| Compound | Symmetry | Case | experimental value | Method | Remark | Result |
|---|---|---|---|---|---|---|
| ordered In<sub>0.4</sub>Al<sub>0.6</sub>N | No. 12 | -1% (001) biaxial strain | - | PBEsol | - | directional harmonic mean hole mass ⟨1/m<sub>h</sub>*⟩⁻¹ 0.595 mₑ; ΔE vs. the undeformed cell 2.705 meV atom⁻¹; average in-plane stress (tensile positive) -4.208 GPa |
| ordered CdBe<sub>2</sub>Se<sub>1.5</sub>Te<sub>1.5</sub> | No. 156 | - | - | r²SCAN0 | - | calculated min. direct gap 2.218 eV |
| Kr | P63/mmc | at 8 GPa | Kr (solid, Fm-3m) at ambient pressure: refractive index 1.346 (at 546.1 nm, solid at the triple point) | HSE06+BSE | - | n<sub>BSE</sub>(589 nm) 1.754 |
| intermetallic Cu<sub>3</sub>In<sub>4</sub>Sn | No. 99 | - | - | PET-OMat-S (machine-learned potential) | - | formation enthalpy 0.1 eV/atom |
| C6H14N4O4S2 | P-1 | at 1 GPa | - | GW (G₀W₀@HSE06) | - | calculated min. direct gap 5.926 eV |
| B1 Ba1 F5 | No. 31 | +0.5% (001) biaxial strain | - | HSE06 | - | cell length a 5.032 angstrom; b-axis lattice constant 8.634 angstrom; unit cell dimension c 4.500 angstrom; calculated density 4.130 g/cc; mean nearest-neighbour (NN) spacing 1.768 angstrom; shortest center-to-vertex distance in the B coordination polyhedron 1.376 angstrom |
| iron niobium fluoride FeNbF<sub>6</sub> | No. 225 | under 6 GPa pressure | - | r2SCAN | doubtful: the run may have ended in a false, metastable or unconverged electronic or spin state | DOS within ~0.2 eV of E<sub>F</sub> 0.534 states/eV per atom; spin polarization around the Fermi energy -100 % |
| monoclinic benzene (C6H6) | P21/c | at 1.5 GPa | - | mBEEF | - | calculated band gap 4.5 eV |